WSO6 (P4/mmm) was studied in MACE-MPA-0 (machine-learned potential), where its elastic modulus C44 equals 79.89 GPa.